Crystal & Space group & System & Theory & Remark & Result \\
\hline
RbFeS2O8 & P-3 & neutral Fe-on-S antisite, 36-atom cell & PBEsol+DMFT & not the ground state & largest lasting moment of a d shell in the paramagnet 4.671 μB; largest instantaneous moment of a d shell 4.704 μB \\
Ge3SeTe2(11-20) & P3m1 & 4.1 Å thick & DFT (LDA) & - & ionization potential 5.10 eV \\
Ga3AlPSb3 & Pmm2 & Sb_Al^{×}, 32 atoms per supercell, pure elements as reference & DFT-HSE06 & doubtful: it includes the strain energy of another functional's geometry & formation energy 1.93 eV \\
La2AgCu & Pmc21 & (110) surface, 7.3 Å film & WC & - & density of states within about 0.2 eV of the Fermi level 1.165 states/eV per atom \\
HfOsP & P31m & Se_P (next to 6 Hf and 3 Os), site fraction 1/9 & SCAN+rVV10 & doubtful: it includes the strain energy of another functional's geometry & substitution energy 2.03 eV \\
Mg4Cu2Zn & R-3m & - & HSEsol & - & density of states within about 0.2 eV of the Fermi level 0.251 states/eV per atom \\
La8SiBi5 & I-4 & neutral Si-on-Bi antisite (site 2 of 2), 28-atom cell, from the pure elements & DFT-r2SCAN & - & formation energy 0.88 eV \\
Na2TlPO4(100) & I-42m & 5.6 Å thick & HISS+SOC & - & ionization potential 6.98 eV \\
In3Bi3Se8 & R-3m & Si substituting for Bi, 1 in 6 & r²SCAN+SOC & doubtful: it includes the strain energy of another functional's geometry & substitution energy 0.75 eV \\
Cu2HgSiO4 & Pmn21 & - & mBJ & - & computed band gap 0.00 eV \\
Fr2MoOCl5(100) & I4mm & 10.9 Å thick & HSEsol & - & computed band gap 2.41 eV \\
CsHg2GaTe4(001) & I222 & 9.4 Å thick & DFT-r2SCAN & - & electron affinity 3.56 eV \\